Simulation summary

Crystal & Space group & Theory & Density of states within about 0.4 eV of the Fermi level [states/eV per atom] & Energy of mixing from Hf2TiSi2 and Hf2TiGe2 in the C2/m structure [meV/atom] \\
\hline
Hf2TiSiGe & Cm & GGA-PBEsol & 0.660 & 1.624 \\